Simulation summary

Task: estimate the r2SCAN meta-GGA result for Zn₃BeS₄ in #215.
Answer: incompressibility 83 GPa

Q: What does PET-OMat-S (machine-learned potential) give for AuCu₂La in #63?
A: The incompressibility is 77 GPa.

Q: What does PET-OMat-S (machine-learned potential) give for PtCoFe₆ in #123?
A: The incompressibility is 166 GPa.

Task: estimate the MACE-MPA-0 (machine-learned potential) result for MnBa₂O₃ in #15 (remark: not the ground state).
Answer: incompressibility 61 GPa